{"formula": "Ti2TaMo2", "sg": "R-3m, No. 166", "xc": "r²SCAN", "ħω_p [eV]": 3.96, "√⟨v_F²⟩ [×10⁵ m/s]": 3.04, "bulk resistivity × electron mean free path [×10⁻¹⁶ Ω m²]": 10.4, "minimum plasma frequency [eV]": 3.88, "maximum plasma energy ħω_p [eV]": 4.12, "ρ × λ (best axis) [×10⁻¹⁶ Ω m²]": 10.0}
{"formula": "YCu2Zn10", "sg": "Fmmm, No. 69", "xc": "r²SCAN", "ħω_p [eV]": 5.38, "√⟨v_F²⟩ [×10⁵ m/s]": 7.27, "bulk resistivity × electron mean free path [×10⁻¹⁶ Ω m²]": 13.4, "minimum plasma frequency [eV]": 4.88, "maximum plasma energy ħω_p [eV]": 6.04, "ρ × λ (best axis) [×10⁻¹⁶ Ω m²]": 11.5}
{"formula": "La3Rh7Sb4", "sg": "C2/m", "xc": "r²SCAN", "ħω_p [eV]": 2.33, "√⟨v_F²⟩ [×10⁵ m/s]": 2.89, "bulk resistivity × electron mean free path [×10⁻¹⁶ Ω m²]": 28.6, "minimum plasma frequency [eV]": 1.80, "maximum plasma energy ħω_p [eV]": 2.88, "ρ × λ (best axis) [×10⁻¹⁶ Ω m²]": 20.6}
{"formula": "PuRuAsH2", "sg": "Cmcm, No. 63", "xc": "r²SCAN", "ħω_p [eV]": 2.54, "√⟨v_F²⟩ [×10⁵ m/s]": 2.39, "bulk resistivity × electron mean free path [×10⁻¹⁶ Ω m²]": 26.3, "minimum plasma frequency [eV]": 1.33, "maximum plasma energy ħω_p [eV]": 3.03, "ρ × λ (best axis) [×10⁻¹⁶ Ω m²]": 18.8}
{"formula": "La2Cu2Si3", "sg": "Cmcm, No. 63", "xc": "r²SCAN", "ħω_p [eV]": 2.22, "√⟨v_F²⟩ [×10⁵ m/s]": 4.52, "bulk resistivity × electron mean free path [×10⁻¹⁶ Ω m²]": 48.7, "minimum plasma frequency [eV]": 1.25, "maximum plasma energy ħω_p [eV]": 2.67, "ρ × λ (best axis) [×10⁻¹⁶ Ω m²]": 34.8}
{"formula": "Ti4SnGeN2", "sg": "P-6m2", "xc": "r²SCAN", "ħω_p [eV]": 4.80, "√⟨v_F²⟩ [×10⁵ m/s]": 4.37, "bulk resistivity × electron mean free path [×10⁻¹⁶ Ω m²]": 10.8, "minimum plasma frequency [eV]": 2.53, "maximum plasma energy ħω_p [eV]": 5.60, "ρ × λ (best axis) [×10⁻¹⁶ Ω m²]": 8.20}
{"formula": "La2Ni6ZnGe", "sg": "C2/m, No. 12", "xc": "r²SCAN", "ħω_p [eV]": 2.41, "√⟨v_F²⟩ [×10⁵ m/s]": 2.43, "bulk resistivity × electron mean free path [×10⁻¹⁶ Ω m²]": 22.6, "minimum plasma frequency [eV]": 2.05, "maximum plasma energy ħω_p [eV]": 2.69, "ρ × λ (best axis) [×10⁻¹⁶ Ω m²]": 19.2}
{"formula": "BaGa3Al4", "sg": "P4/mmm, No. 123", "xc": "r²SCAN", "ħω_p [eV]": 4.45, "√⟨v_F²⟩ [×10⁵ m/s]": 9.75, "bulk resistivity × electron mean free path [×10⁻¹⁶ Ω m²]": 26.5, "minimum plasma frequency [eV]": 2.26, "maximum plasma energy ħω_p [eV]": 5.21, "ρ × λ (best axis) [×10⁻¹⁶ Ω m²]": 20.5}
{"formula": "Sc5O7", "sg": "C2/m", "xc": "r²SCAN", "ħω_p [eV]": 2.47, "√⟨v_F²⟩ [×10⁵ m/s]": 4.68, "bulk resistivity × electron mean free path [×10⁻¹⁶ Ω m²]": 38.4, "minimum plasma frequency [eV]": 1.32, "maximum plasma energy ħω_p [eV]": 3.67, "ρ × λ (best axis) [×10⁻¹⁶ Ω m²]": 18.2}
{"formula": "Sr2AuSn", "sg": "P4/mmm, No. 123", "xc": "r²SCAN", "ħω_p [eV]": 4.93, "√⟨v_F²⟩ [×10⁵ m/s]": 8.17, "bulk resistivity × electron mean free path [×10⁻¹⁶ Ω m²]": 17.6, "minimum plasma frequency [eV]": 2.75, "maximum plasma energy ħω_p [eV]": 5.72, "ρ × λ (best axis) [×10⁻¹⁶ Ω m²]": 13.0}
{"formula": "La4AuGa", "sg": "P2_1/m, No. 11", "xc": "r²SCAN", "ħω_p [eV]": 2.19, "√⟨v_F²⟩ [×10⁵ m/s]": 2.41, "bulk resistivity × electron mean free path [×10⁻¹⁶ Ω m²]": 26.6, "minimum plasma frequency [eV]": 1.84, "maximum plasma energy ħω_p [eV]": 2.38, "ρ × λ (best axis) [×10⁻¹⁶ Ω m²]": 22.7}
{"formula": "Rh5Te8", "sg": "P-3m1", "xc": "r²SCAN", "ħω_p [eV]": 2.87, "√⟨v_F²⟩ [×10⁵ m/s]": 3.20, "bulk resistivity × electron mean free path [×10⁻¹⁶ Ω m²]": 21.6, "minimum plasma frequency [eV]": 2.60, "maximum plasma energy ħω_p [eV]": 3.00, "ρ × λ (best axis) [×10⁻¹⁶ Ω m²]": 21.2}